Calculated properties

HISS gives an unsaturated bond on three-coordinate Si (nearest neighbors Ge, O and Si) near the boundary between SiO2 and the (001) face of Si0.5Ge0.5 strained to the lattice parameter of Si (0.7 Å into the Si0.5Ge0.5 from interface 2, total charge 0, reaction: Si• + H2O → Si-OH + H) (remark: one path at one site in one model; the bonds that change differ from those named; the released atom ends up bonded, not free; only one step of a longer route, starting from an intermediate; not checked against measurements) an apparent activation energy relative to the separated neutral dangling bond and gas-phase H2O of 0.99 eV.

LAK on r2SCAN geometries gives an In atom (neighbours O at 2.12, 2.12, 2.13, 2.14 and 2.22 Å; nearest metal Zn at 3.12 Å; 5.06 Å from the defect) at an O vacancy with one H 4.1 Å away (charge 0; as H on metal; the missing O was bonded to 2 In, 1 Ga and 1 Zn; the metals nearest to the vacant site are In at 1.9 Å, In at 2.1 Å, Zn at 2.2 Å, Ga at 3.3 Å and Ga at 3.4 Å) in am-InGaZnO4 (remark: a learned potential made the glass; it may ionize in a larger cell; this form is never the stable one in HSE06) a s contribution to the local spin moment in the PAW sphere of 0.003 electrons, a np↑ − np↓ within the atomic PAW sphere of 0.000 electrons and a d-projected spin population within the atomic PAW sphere of 0.000 electrons.

r2SCAN ΔSCF on r2SCAN+rVV10 geometries gives an F atom (in C4F5; bonded to C, and to Ti of the surface) of reacted hexafluorobutadiene (split into C4F5 (on Ti) and F (on Ti)) on clean TiN(100) (adsorbate coverage of 0.86 per nm²) (remark: not checked against measurements; other products may be lower) a ΔEB(F 1s) + Φ(adsorbate-free surface), relative to gaseous C4F6 F bonded to C at 1.35 Å of -3.43 eV, an initial-state part of the F 1s shift (relative to F bonded to C in gaseous C4F6, F-C 1.35 Å, after adding the adsorbate-free surface's work function) of -0.99 eV and a final-state (screening) part of the F 1s shift (relative to F bonded to C in gaseous C4F6, F-C 1.35 Å, after adding the adsorbate-free surface's work function) of -2.44 eV.

rev-vdW-DF2 gives the reaction Al(N(CH3)2)2(Cp)* → Al(N(CH3)2)(Cp)* + N(CH3)2* on Al/Cu-terminated θ-CuAl2(101) a breaking Al-N bond distance at the TS of 2.93 Å, a magnitude of the TS imaginary frequency with the slab atoms held fixed of 112 cm^-1, a total net Bader charge of the adsorbed species in the TS geometry of -0.53 e and a zero-point energy correction to the forward activation energy of -0.03 eV.

harmonic transition-state theory on RPBE//rev-vdW-DF2 gives the reaction AlH3(N(CH3)3)* → AlH3* + N(CH3)3* on Mo(110) precovered with 3.6 N(CH3)2 per nm² (periodic surface cell of 1.12 square nanometres) (remark: the layer rearranges into a higher form than its reference, and a lower one may exist; it may split as it lands; no saddle, and the path may rise further; may be too fast, as any rise to the separated fragments isn't counted) a base-10 logarithm of the forward reaction rate constant in s⁻¹ at 200 °C of 7.3, a base-10 logarithm of the forward reaction rate constant in s⁻¹ at 300 °C of 8.6 and a base-10 logarithm of the forward reaction rate constant in s⁻¹ at 400 °C of 9.5.

DD-r2SCAN predicts that Li(i)-Au(Si) in Si (net magnetization 3 μB (q = +1), 2 μB (q = 0)) (remark: the spin is unsure; such barriers missed their lab check, and real ones can be far lower) has a Marcus barrier height for electron trapping at the defect with charge +1 of 1.82 eV, a classical activation energy for hole capture at charge 0, from the CC diagram of 0.09 eV and a non-radiative hole-capture barrier by Marcus theory, starting from charge state 0 of 0.07 eV.

r2SCAN gives an In atom (neighbours O at 2.09, 2.14, 2.19, 2.26, 2.34 and 2.52 Å; nearest metal In at 3.13 Å; 2.22 Å from the defect) at an O vacancy (charge +2; the missing O was bonded to 4 In; nearest metals In at 2.1 Å, In at 2.2 Å, In at 2.2 Å, In at 2.2 Å and Ga at 3.4 Å) in non-crystalline In-Ga oxide of metal composition In:Ga = 1:1 (remark: not checked against measurements; a learned potential made the glass; without the cell's charged background, about 0.2 eV higher per unit of positive charge; with the core hole its sign may differ) an initial-state ΔBE(In 1s) vs. the In mean in the defect-free film of 0.53 eV and an initial-state chemical shift of the In 1s XPS binding energy from the same atom's defect-free value of 0.42 eV.

HSE06 on r2SCAN geometries gives a Ga atom (bonded to 4 O; 2.41 Å from the defect) at interstitial H (charge -1; as a hydroxyl; nearest metals Ga at 2.4 Å, Ga at 2.8 Å, Zn at 2.8 Å, In at 2.9 Å and In at 3.1 Å) in amorphous oxide with a metal composition of In:Ga:Zn = 2:3:1 (remark: such values missed their lab check; a learned potential made the glass; it may ionize in a larger cell; metals trap two of the electrons, and in HSE06 such forms are almost never as stable as charge +1; includes a lasting rearrangement of the glass) a C_Q (e²qQ/h) of ⁷¹Ga of 15.4 MHz.

r2SCAN ΔSCF on r2SCAN+rVV10 geometries predicts that a C atom (bonded to 3 H and In; one of 2 alike) of intact adsorbed InMe2(OiPr) on (101) surface of α-cristobalite SiO2 with a single-silanol density of 4.9 nm⁻² (adsorbate coverage of 0.61 per nm²) (remark: not checked against measurements; at best metastable, as a reacted form is lower) has a core-level C 1s binding-energy shift (relative to C bonded to 3 H and In in gaseous InMe2(OiPr)) of -0.47 eV, an initial-state part of the C 1s shift (relative to C bonded to 3 H and In in gaseous InMe2(OiPr)) of 0.25 eV and a final-state (screening) part of the C 1s shift (relative to C bonded to 3 H and In in gaseous InMe2(OiPr)) of -0.72 eV.

r2SCAN predicts that V_P near the interface of a HfO2 layer on the In-terminated InP(001) surface (2.0 Å into the InP from interface 2, the lower cation-terminated (001) face of InP against HfO2, at a site bonded to 4 In, Fermi level at the VBM of InP, against black P) (remark: one site in one model; includes a wider rearrangement of the stack; not converged with the cell's size; not checked against measurements) has a ΔHf (q = -4) of 8.30 eV.

LAK ΔSCF on r2SCAN geometries gives an O atom (neighbours Ga at 1.80 Å (which has 4 O), Ga at 1.84 Å (5 O), Zn at 2.01 Å (4 O)) in non-crystalline Ga-Zn oxide of metal composition Ga:Zn = 1:2 (melt-quench model no. 4, without defects) (remark: not checked against measurements; a learned potential made the glass) a XPS chemical shift ΔEb of the O 1s level relative to its mean in the defect-free film of -0.47 eV.

B3LYP-D4/C-PCM predicts that the TS1 structure on the aqueous-phase pathway for Si–N scission of Si(CH3)2(NH2)-NHSiH3 (a molecular model of SiCN) by the H2F3⁻ anion (3 further explicit waters, etchant at 1 mol/L, associative path; at this point: Si-F forms and H transfer) has a d(Si–N) for the bond to the leaving group of 1.719 Å, a magnitude of the imaginary vibrational frequency of 63 cm^-1, a forming Si–F bond distance of 2.546 Å and an angle θ between the incipient bond and the bond to the leaving group (LG) of 78 deg.

rev-vdW-DF2//r2SCAN+rVV10 gives the etch step (*Ge)Si(OH)3 + H2O(g) → *GeH + Si(OH)4(g) (H2O breaking the last Si-Ge back bond) on Ge(111), with one H on each top Ge atom (1.25 nm² cell) (remark: not checked against measurements) a binding energy of the reactant to the surface (negative if bound) of -0.47 eV, a net energy change from isolated reactants to isolated products of -0.56 eV, a relative energy of the adsorbed product state (separated reactants = 0) of -0.74 eV and a desorption energy E_des of the volatile product of 0.18 eV.

r2SCAN gives an O atom (bonded to 1 In and 3 Zn; 3.95 Å from the defect) at interstitial H (charge +1; as a hydroxyl; nearest metals Zn at 2.3 Å, Ga at 2.6 Å, Ga at 2.7 Å, In at 2.9 Å and Zn at 2.9 Å) in amorphous oxide with a metal composition of In:Ga:Zn = 1:1:4 (remark: such values missed their lab check; a learned potential made the glass) a C_Q (e²qQ/h) of ¹⁷O of 2.73 MHz and an EFG asymmetry parameter η of 0.03.

transition-state theory with Eckart tunneling on PW6B95-D3(BJ)//ωB97X-D3(BJ) gives the gas-phase addition of H2S to OsO4 to form OsO3(OH)(SH) (remark: not checked against measurements; may be far slower at low pressure) a log10 k_HPL at 100 °C (k in cm³/molecule/s) of -28.4, a log10 k_HPL at 200 °C (k in cm³/molecule/s) of -25.2, a log10 k_HPL at 300 °C (k in cm³/molecule/s) of -23.0 and a log10 k_HPL at 400 °C (k in cm³/molecule/s) of -21.4.

r2SCAN+rVV10 predicts that the reaction C=C + HCl → C(Cl)-CH of one molecule with one C=C bond in a-C:H with 36 at.% H (modeled as C96H54) (at one 1.32 Å bond picked as typical, with the attacked C bonded to 3 C, and the double bond's other C to 1 H and 2 C at angles of 117° and 122° to the bond) (remark: this method missed its lab check on reaction energies; the glass is a bond-switching model) has a ΔE_rxn (vs. free molecule + empty glass, negative = favourable) of 0.54 eV.

TASK gives the oxygen vacancy with an added hydrogen atom near the interface of Al2SiO5 deposited on GaN(0001) (0.8 Å inside the a-Al2SiO5 layer, measured from interface 1 with the Ga-face (0001) of GaN) (remark: one site in one model; the passivant doesn't stay bonded at the defect; the same calculation in HSE06 missed its lab check) an energy of the +3/+1 transition level relative to the valence-band edge of GaN of 1.27 eV.

LAK + defect scattering theory predicts that the rearranged defect that began as C on Zr's site in Zr2Si in I4/mcm (remark: not checked against measurements; a host atom left its site as it relaxed) has a Δρ0,avg/c in the dilute limit of 65.1 μΩ cm per at.%.

PBE0-D3(BJ) on r2SCAN+rVV10 geometries predicts that the reaction Ge-Ge + HF → Ge-F + H-Ge of one molecule with one Ge-Ge bond in GeSe in non-crystalline form (reaction at the bond whose TS lies lowest of those examined) (remark: barely checked against measurements; a learned potential made the glass; probably about 0.2 eV too low, to judge by coupled cluster on molecules) has an activation energy Ea from the lowest-energy pre-reaction state at the bond of 0.70 eV.

r2SCAN+rVV10 predicts that an isolated slab with 6 metal-atom layers built from bulk antipolar Pbca ZrO2 in the (001) orientation ((hkl) on the 10.1 × 5.3 × 5.1 Å cell, no adsorbates, 1 Al replacing Zr plus 1 H interstitial per 53 Å² in-plane cell, dopants in the first subsurface cation plane) (remark: not checked against measurements; includes a lasting rearrangement of the host) has an average effective coordination number (ECN) of aluminum atoms of 4.8, an avg. bond length (Al) of 1.844 Å, a mean Al Bader charge of 2.50 e, a minimum Al–H distance of 2.64 Å and an average change in bond vectors far from the dopants of 0.02 Å.

PBEsol on HSE06 geometries gives Li(Al)-Be(Al) in AlN (charge -1, spin 1, about C1 symmetry, nucleus: N with 3 Al at 1.89 to 1.90 Å and 1 Li at 2.30 Å, 3.44 Å from the atom with the most spin) an isotropic part of the nitrogen-14 hyperfine tensor of 6.51 MHz, an axial part b of the ¹⁴N hyperfine interaction (A∥ = a_iso + 2b) of 12.0 MHz, a CQ(¹⁴N) of 3.61 MHz and a spin density integrated over the atom's Voronoi cell of 0.526 electrons.

r2SCAN predicts that an O atom (bonded to 2 Ga and 1 Zn at 1.86 to 2.04 Å) in amorphous Ga-Zn oxide (Ga:Zn = 1:1) (defect-free, quenched sample 6) (remark: such values missed their lab check; a learned potential made the glass) has a C_Q (e²qQ/h) of ¹⁷O of 4.54 MHz and an EFG asymmetry parameter η of 0.43.

r2SCAN ΔSCF on r2SCAN+rVV10 geometries gives an O atom (in OH; bonded to H, and to C of the surface) of reacted atomic O (turned into OH (with H from the slab, on C)) on diamond(111), with one H on each top C atom (adsorbate coverage of 1.14 per nm²) (remark: other products may be lower) an O 1s binding energy (referenced to the vacuum level of the adsorbate-free surface, calibrated to one measured line) of 536.45 eV.

r2SCAN ΔSCF gives an O atom (neighbours Ga at 1.87 Å (which has 4 O), Ga at 1.96 Å (5 O), Ga at 2.00 Å (4 O), Ga at 2.25 Å (5 O); 2.92 Å from the defect) at an O vacancy (charge +2; the missing O was bonded to 3 Ga; nearest metals Ga at 2.3 Å, Ga at 2.3 Å, Ga at 2.9 Å, Ga at 3.0 Å and Zn at 3.3 Å) in non-crystalline Ga-Zn oxide of metal composition Ga:Zn = 5:1 (remark: not checked against measurements; a learned potential made the glass; includes a lasting rearrangement of the glass; without the cell's charged background, about 0.2 eV higher per unit of positive charge) a XPS chemical shift ΔEb of the O 1s level relative to its mean in the defect-free film of 0.79 eV.